crystal	symmetry	system	method	result
LiGaSi2O6	C2/c	-	r²SCAN	density 3.74 g/cc; atomization energy per atom 5.79 eV per atom
Ti4WGe5Sb5	P4/nmm	-	r²SCAN	net spin moment 0.00 μB per atom
Ru2PtGa4	Amm2	(010) surface	r²SCAN	work function 4.77 eV
AuTa14C7S14	R-3	-	r²SCAN	ΔH_f -1.01 eV per atom
AgBe2AlO4	P-3m1	-	r2SCAN+rVV10	density 5.12 g/cc; energy above the convex hull of competing phases 14 meV per atom; atomization energy per atom 5.87 eV per atom
Sr3LaMnCrO8	Amm2	-	r2SCAN+U	net spin moment 0.00 μB per atom
NaPt8	P3m1	-	r²SCAN	net spin moment 0.00 μB per atom
KAlTe2	C2/c	-	r2SCAN+rVV10	V/N 35.1 Å^3/atom